Simulation summary

orthorhombic ordered Sn₀.₂₅Ge₀.₇₅O₂ (space group Cmmm, #65); DFT (PBEsol) (remark: doubtful); static dielectric constant 14.5